DFT results

Task: estimate the HISS result for Zr2B3 (Cmcm) (-1% uniaxial strain along [001]).
Answer: D(E) averaged from about 0.2 eV below to about 0.2 eV above EF 0.240 states/eV per atom, strain energy Es 1.987 meV atom⁻¹ and uniaxial normal stress (compression negative) -5.487 GPa

Q: What does BEEF-vdW give for NiAu (#221)?
A: The D(E) averaged from about 0.2 eV below to about 0.2 eV above EF is 1.589 states/eV per atom and the average electron speed at the Fermi level is 2.067 10⁵ m/s.

Q: What does r2SCAN+rVV10 give for Ta2CrTe6 (C2/m)?
A: The D(E) averaged from about 0.2 eV below to about 0.2 eV above EF is 0.522 states/eV per atom, the spin polarization around the Fermi energy is 17.82 % and the largest local spin magnetic moment μ_spin is 3.186 μB.

Task: estimate the r2SCAN result for melanothallite (Cu2OCl2).
Answer: D(E) averaged from about 0.2 eV below to about 0.2 eV above EF 0.778 states/eV per atom

Q: What does PBEsol give for Rb3CrS4 (#217) (at the lattice parameters of Rb3CrSe4)?
A: The D(E) averaged from about 0.2 eV below to about 0.2 eV above EF is 0.555 states/eV per atom, the spin polarization around the Fermi energy is 99.97 % and the largest local spin magnetic moment μ_spin is 0.986 μB.

Q: What does LDA give for ReCoIn (#107) (at the lattice parameters of MnCoIn)?
A: The D(E) averaged from about 0.2 eV below to about 0.2 eV above EF is 0.983 states/eV per atom and the average electron speed at the Fermi level is 2.688 10⁵ m/s.

Q: What does PBEsol give for Ag2Co5Cu (Cmmm)?
A: The D(E) averaged from about 0.2 eV below to about 0.2 eV above EF is 1.252 states/eV per atom, the spin polarization around the Fermi energy is -76.59 %, the largest local spin magnetic moment μ_spin is 1.688 μB, the spin-orbit-induced magnetic anisotropy energy (positive for an easy axis) is 0.094 meV atom⁻¹, the magneto-crystalline anisotropy energy (MAE) per volume (positive values favour an easy axis) is 1.242 MJ/m³ and the orbital moment m_orb of the most strongly magnetic element is 0.108 μB.

Q: What does LDA give for Pd2CuAl4 (#166)?
A: The D(E) averaged from about 0.2 eV below to about 0.2 eV above EF is 0.298 states/eV per atom.

Task: estimate the PBEsol result for Mg2Pt4B (#65).
Answer: D(E) averaged from about 0.2 eV below to about 0.2 eV above EF 0.300 states/eV per atom

Q: What does HSE06 give for LiPt3 (Pm-3m) (on the lattice of ErPt3) (remark: doubtful)?
A: The D(E) averaged from about 0.2 eV below to about 0.2 eV above EF is 0.484 states/eV per atom and the average electron speed at the Fermi level is 6.763 10⁵ m/s.

Task: estimate the HSE06 result for PrNiSi (#129).
Answer: D(E) averaged from about 0.2 eV below to about 0.2 eV above EF 0.585 states/eV per atom, spin polarization around the Fermi energy 22.32 % and largest local spin magnetic moment μ_spin 2.045 μB

Q: What does PBEsol+D3(BJ) give for AlBPSb (#6) (ε_biax = -3% in the (001) plane)?
A: The D(E) averaged from about 0.2 eV below to about 0.2 eV above EF is 0.190 states/eV per atom.

Q: What does r2SCAN give for Mn2Zn2N (#123) (at the lattice parameters of Mn2Cu2N)?
A: The D(E) averaged from about 0.2 eV below to about 0.2 eV above EF is 0.433 states/eV per atom, the spin polarization around the Fermi energy is -8.28 % and the largest local spin magnetic moment μ_spin is 3.597 μB.

Q: What does PBEsol give for Mg4Pt2GaSn (#187) (-0.5% [1-100] uniaxial strain)?
A: The D(E) averaged from about 0.2 eV below to about 0.2 eV above EF is 0.182 states/eV per atom, the strain energy Es is 0.151 meV atom⁻¹ and the uniaxial normal stress (compression negative) is -0.579 GPa.

Q: What does r2SCAN give for PtCo4Ni3 (#25) (ε_biax = +1% in the (010) plane)?
A: The D(E) averaged from about 0.2 eV below to about 0.2 eV above EF is 0.984 states/eV per atom, the spin polarization around the Fermi energy is -71.68 % and the largest local spin magnetic moment μ_spin is 1.979 μB.

Task: estimate the LAK result for HfMnCoRh (#216).
Answer: D(E) averaged from about 0.2 eV below to about 0.2 eV above EF 0.249 states/eV per atom, average electron speed at the Fermi level 5.128 10⁵ m/s, spin polarization around the Fermi energy 88.55 % and largest local spin magnetic moment μ_spin 3.860 μB